Calculated properties

formula; case; theory; remark; result
bare Mo(110); "reaction SiMe2(nOct)(NMe2) → C12H28NSi* + H* (by C-H scission; SiMe2(nOct)(NMe2) = (dimethylamino)dimethyl(octyl)silane), 1.54 nm² cell"; r²SCAN+rVV10; not checked against measurements; annealed-surface reaction energy, separated reactants to adsorbed products -2.93 eV
bare ruthenium(0001); "reaction HfCp(NMe2)3 → C11H22HfN3* + H* (by C-H scission; HfCp(NMe2)3 = (cyclopentadienyl)tris(dimethylamido)hafnium) at a full inhibitor layer of pivalic acid (bound by tBuCOOH → C5H9O2* + ½ H2; 3.8 per nm²), less one molecule per cell,, surface cell area 1.57 nm²"; r²SCAN+rVV10; "not checked against measurements; the inhibitors move aside, over an unknown barrier"; ΔEr for forming the adsorbed products from the non-interacting reactants -0.94 eV
Al(CH3)Cl* dissociation into AlCl* and CH3* on W(110); -; optB88-vdW//rev-vdW-DF2; "this method puts whole depositions too far uphill; a bond is so stretched that an adsorbate may be little more than its pieces"; ΔEr (each adsorbed species calculated separately) -0.21 eV
a-SiO2 (4.1 OH/nm²); "reaction O-H* + MoCl5 → O-MoCl4* + HCl at a full inhibitor layer of butanoic acid (bound by nPrCOOH + OH* → C4H7O2* + H2O; 3.4 per nm²), less one molecule per cell,, surface cell area 1.45 nm²"; optB88-vdW//r²SCAN+rVV10; "not checked against measurements; one patch of a glass that a learned potential made; the separated products may be too high; the slab has a lower form"; ΔEr for non-interacting reactants going to non-interacting products -0.78 eV
CCHCH2CCCH2CH2CO(a) → CCHCHCCCH2CH2CO(a) + H(a) on the Ir(211) facet; -; RPBE//rev-vdW-DF2; not checked against measurements; ΔEr (each adsorbed species calculated separately) -0.63 eV
C2H5(a) → CH3CH(a) + H(a) on the Cu(111) facet; -; optB88-vdW//rev-vdW-DF2; not checked against measurements; ΔEr (each adsorbed species calculated separately) 0.72 eV